When Ti3TeSe5 (P31m) is calculated with HSE06+D3(BJ), the theoretical band gap is 0.00 eV.
We ran r2SCAN meta-GGA on ScRh2PtB (P4/mmm) (on the lattice of ScRh2NiB) and found that its mean distance to the nearest neighbour is 2.154 Å and its mean distance from the Pt site to its 2 nearest neighbours is 1.928 Å.
When CaZn₂Ga₂ (Fmmm, #69) is calculated with HSE06 hybrid DFT, the theoretical band gap is 0.00 eV.
We ran DFT (PBEsol) on Hg₄Zn₄Se₇S (P1, #1) and found that its energy of formation is -0.44 eV/atom.
When PtCu₂Al (P4/mmm, #123) is calculated with DFT-LDA, the bulk modulus is 204 GPa.
We ran DFT-LDA on V₃S₃SeTe₂ (Cm, #8) (remark: doubtful: it includes the strain energy of another functional's geometry) and found that its energy of formation is -0.75 eV/atom.
We ran SevenNet-0 (machine-learned potential) on MgIn2 (Cmmm) (remark: without LO-TO splitting) and found that its top optical phonon is 151 cm-1.
We ran r2SCAN meta-GGA on LiCu₃SSe (P3m1, #156) (remark: doubtful: two programs disagree under PBEsol) and found that its lowest optical phonon at the zone centre (negative if imaginary) is -100.2 cm⁻¹.
When ZrNi₄Au (F4̄3m, #216) is calculated with r2SCAN+rVV10, the energy of formation is -0.44 eV/atom.
We ran r2SCAN+SOC on Cs3F2Br (P-3m1) and found that its hole mass (harmonic mean over directions) is 2.402 m_e.
When rhombohedral BiAlO3 (R3c) (+2.4% biaxial strain in the (11-20) plane) is calculated with MACE-MPA-0+D3(BJ) (machine-learned potential), the volume is 11.7 Å³/atom.
When Zr₃AgZn₂ (P4mm, #99) is calculated with r2SCAN+D3(BJ)-ATM+SOC, the energy of formation is -0.17 eV/atom.